PBEsol gives a neutral vacancy on the nickel sublattice (site 2 of 2) in NiP2O6 (nickel metaphosphate) [C2/c, monoclinic] (36-atom cell, from the pure elements) an E_form of 3.6 eV. r2SCAN+rVV10 gives a neutral Li interstitial in HfZrO4 [I41/a] (24-atom cell, from the pure elements) (remark: doubtful: it includes the strain energy of another functional's geometry) an E_form of 2.0 eV.